Computed values

Crystal & Case & Method & Remark & Result \\
\hline
W_2 cluster on NH$_2$/H-terminated Si(100)-(2×1) (one NH$_2$ and one H per dimer, all NH$_2$ on the same side of the dimer row) & lowest form found, including any reaction with the surface & r²SCAN+rVV10 & may include a change of the surface itself; an atom lies within the surface; it reacts with the surface, and a lower structure may well be missing & minimum W–W distance within the cluster 2.31 Å; shortest bond length to surface H 1.68 Å; net Hirshfeld spin moment of the cluster 0.0 μ_B; cluster–substrate binding energy excluding the relaxation of the detached cluster (positive = bound) 7.04 eV \\
W_2 on F-terminated TiN(111), F filling every site of the next N layer & lowest heaped or upright form & r²SCAN+rVV10 & an idealized termination & minimum W–W distance within the cluster 2.11 Å; shortest bond length to surface F 2.42 Å; cluster charge by Bader (QTAIM) partitioning 0.36 e; net Hirshfeld spin moment of the cluster 0.5 μ_B; cluster–substrate binding energy excluding the relaxation of the detached cluster (positive = bound) 0.49 eV \\